Simulation summary

We ran DFT-r2SCAN on La6Sn2C (Fm-3m) (remark: metallic, and in good metals electrons carry most of the heat) and found that its bulk over shear modulus is 1.99, its longitudinal sound speed is 3.27 km/s, its transverse sound speed is 1.79 km/s, its mean sound speed is 2.00 km/s, its Debye temperature is 192 K and its minimum lattice thermal conductivity is 0.39 W/(m K). When Rb2HoPuTe4 (P2/m) is calculated with r2SCAN+rVV10, the formation energy is -1.5 eV per atom. We ran DFT-HSE06 on SbCl4F (I-4) and found that its calculated least direct gap is 2.83 eV, its calculated band gap with spin-orbit coupling is 2.79 eV and its calculated least direct gap with spin-orbit coupling is 2.82 eV. When trigonal Mn$_3$Ta (P3m1, #156) is calculated with DFT-r2SCAN, the states at the Fermi level per eV per atom of its element (Ta 5d) is 0.69 and the states at the Fermi level per eV per atom of its element (Mn 3d) is 0.49. When cubic RhTi$_3$ (Pm$\bar{3}$n, #223) is calculated with DFT-r2SCAN, the magnetisation is 0.080 T and the spin polarisation at Fermi level is -6 %. When triclinic C$_{12}$H$_8$Br$_2$N$_4$Ni (P$\bar{1}$, #2) is calculated with r2SCAN+rVV10, the electrons per atom (filled shells, Ni 3d) is 8.4, the band centre from the valence band top (filled shells, Ni 3d) is -1.97 eV, the electrons per atom (filled shells, C 2p) is 2.6, the band centre from the valence band top (filled shells, C 2p) is -5.74 eV, the electrons per atom (filled shells, N 2p) is 3.4 and the band centre from the valence band top (filled shells, N 2p) is -4.40 eV. We ran DFT-r2SCAN on tetragonal SnTl$_2$La (P4/mmm, #123) and found that its permittivity at 633 nm (ε1) is -16 and its permittivity at 633 nm (ε2) is 18. We ran r2SCAN+rVV10 on triclinic PdSb$_2$F$_{12}$ (P$\bar{1}$, #2) and found that its gap slope with pressure is -36.3 meV/GPa, its calculated gap slope with log volume is 0.76 eV, its calculated least direct gap slope with log volume is 0.75 eV and its hydrostatic bulk modulus is 21.0 GPa. We ran r2SCAN+rVV10 on monoclinic Tl$_2$PoBr$_6$ (P2$_1$/c, #14) and found that its volume is 34 Å³ per atom. When CuRhSe4 (P2/m) is calculated with DFT-r2SCAN, the nearest neighbours (Cu–Se) is 2.37 Å, the nearest neighbours (Se–Se) is 2.44 Å and the nearest neighbours (Rh–Se) is 2.48 Å. We ran r2SCAN+rVV10 on monoclinic Bi$_4$Pd$_2$Ba$_3$ (C2/m, #12) and found that its interband ε2 (0.5 eV) is 25, its interband ε2 (0.75 eV) is 18, its interband ε2 (1 eV) is 20, its interband ε2 (1.25 eV) is 25, its interband ε2 (1.5 eV) is 21 and its interband ε2 (2 eV) is 12. We ran DFT-r2SCAN on monoclinic AlIn$_3$Ir$_2$Ca$_2$ (Cm, #8) and found that its interband ε2 (3 eV) is 13 and its interband ε2 (5 eV) is 5.3. We ran DFT-r2SCAN on cubic Ti2MoIr (Fm-3m) and found that its nearest neighbours (Ti–Ir) is 2.69 Å and its nearest neighbours (Ti–Mo) is 2.69 Å. When orthorhombic In$_3$Hf$_2$Mg$_3$ (Pmmm, #47) is calculated with DFT-r2SCAN, the shear modulus is 52.7 GPa, the Young's modulus is 129 GPa, the Poisson ratio is 0.22, the density is 7.64 g/cm³, the hydrostatic bulk modulus is 77.9 GPa and the universal anisotropy index is 0.10. We ran DFT-r2SCAN on cubic Ti$_4$N (Pm$\bar{3}$m, #221) and found that its formation energy is -0.8 eV per atom. When monoclinic C$_{12}$H$_{11}$ClO (Cc, #9) is calculated with r2SCAN+rVV10, the bulk modulus is 13 GPa.